LAK on r2SCAN geometries gives an O atom (bonded to 2 In and 1 Ga; 3.15 Å from the defect) at an O vacancy holding one H (charge +1; as H on metal; the missing O was bonded to 1 In and 3 Zn; nearest metals Zn at 1.8 Å, Zn at 2.0 Å, In at 2.2 Å, Zn at 2.6 Å and Ga at 3.3 Å) in amorphous InGaZnO4 (remark: such values missed their lab check; a learned potential made the glass) a quadrupole coupling C_Q of ¹⁷O of 5.28 MHz.